Computed values

Task: estimate the r2SCAN result for a molybdenum-on-zirconium substitution (MoZr) in C15b ZrNi5 (1 in 4).
Answer: density of states within about 0.4 eV of the Fermi level 0.890 states/eV per atom, spin polarisation near the Fermi level -34.63 % and largest spin moment on one atom 0.365 μB

Task: estimate the PBE result for tetragonal Co-Rh-Cu-Al compound CoRhCu2Al8 [P422] (remark: doubtful: it includes the strain energy of another functional's geometry).
Answer: energy of mixing from RhCuAl4 and CoCuAl4 in the I422 structure -0.223 meV/atom

Q: What does PET-OMat-S (machine-learned potential) give for orthorhombic SnHfN2 (tin hafnium nitride) [Ima2]?
A: The volume is 17.4 Å³ per atom.

Task: estimate the PBEsol result for a neutral nitrogen monovacancy (VN) (site 1 of 8) in monoclinic GeSi5N8 [Pm] (28-atom cell).
Answer: mean outward shift of the defect site's first shell of neighbours -0.084 Å and largest shift of a host atom 0.438 Å

Task: estimate the PBE result for the (11-20) surface of Na2TaNbO6 [R-3] (11.1 Å film).
Answer: electron affinity 3.56 eV

Q: What does LDA give for a sheet of Bi2Te3 [R-3m] (3 layers)?
A: The ionization energy is 5.13 eV.
In experiments on Bi2Te3 (R-3m), the ionisation energy is 5.3 eV (photoemission threshold).

Task: estimate the Stillinger-Weber (force field) result for the (010) surface of Zn3S2Se [Cc] (11.4 Å film).
Answer: surface energy 1.07 J/m²

Task: estimate the HSE06@PBE result for monoclinic HfSSe [P21/m].
Answer: calculated band gap 1.53 eV

Task: estimate the LDA result for BeAgGaS3 [P-1].
Answer: bulk modulus 63 GPa

Task: estimate the PBEsol result for the (11-20) CuPt-ordered InGaSb2 surface [R3m] (6.7 Å film).
Answer: surface energy 0.49 J/m²

Q: What does PBE give for YSc4N5 [C2/m]?
A: The volume is 12.1 Å³ per atom.

Task: estimate the HSE06 result for the (110) facet of coloradoite (HgTe) (11.5 Å film).
Answer: electron affinity 4.23 eV
In experiments on HgTe (F-43m), the electron affinity is 5.5 eV.

Q: What does SCAN give for RuPt2Al3 [P2/m]?
A: The density of states within about 0.4 eV of the Fermi level is 0.285 states/eV per atom.

Task: estimate the LDA result for neutral antisite germanium on the selenium sublattice (GeSe) (site 1 of 3) in monoclinic SnGe3S2Se2 [Pm] (32-atom cell, from the pure elements) (remark: doubtful: it includes the strain energy of another functional's geometry).
Answer: formation energy 2.24 eV

Q: What does r2SCAN give for a neutral W vacancy (site 2 of 2) in MgZnW2O8 [P2] (24-atom cell)?
A: The calculated widest gap near the Fermi level is 1.578 eV and the calculated gap between filled and empty levels is 0.000 eV.

Q: What does SevenNet-0+D3(BJ) (machine-learned potential) give for a neutral arsenic monovacancy (VAs) in monoclinic AlInGa2P3As [Pm] (32-atom cell, from the pure elements)?
A: The formation energy is 2.17 eV.

Task: estimate the HSE06@PBE result for monoclinic Bi2InSbS6 [Cm].
Answer: calculated band gap 1.45 eV

Task: estimate the PBE result for the (110) surface of Heusler MnCo2Si [Fm-3m] (5.8 Å film).
Answer: magnetic moment 1.04 μB per atom

Task: estimate the rev-vdW-DF2 result for rhombohedral GeSb2Se2Te2 [R3m] (remark: doubtful: the gap is so narrow that the bands may be inverted).
Answer: hole mass (harmonic mean over directions) 0.155 m_e

Q: What does PBE give for the (001) facet of orthorhombic FeS (iron sulfide) [Pnma] (5.6 Å film) (remark: doubtful)?
A: The density of states within about 0.2 eV of the Fermi level is 0.517 states/eV per atom.

Task: estimate the PBE result for the (100) surface of LaTiSi2 [Pmn21] (9.3 Å film).
Answer: surface energy 1.11 J/m²

Task: estimate the PBE result for orthorhombic IrNiSi2 (iridium nickel silicide) [Pmn21] (remark: without LO-TO splitting).
Answer: highest zone-center phonon 461 cm⁻¹

Q: What does PET-OMAD-S (machine-learned potential) give for Ta3CN2 [Imm2]?
A: The formation energy is -0.98 eV per atom.

Task: estimate the PBEsol result for the (010) alpha-HGaO2 surface [Pnma] (6.0 Å film).
Answer: ionization energy 7.42 eV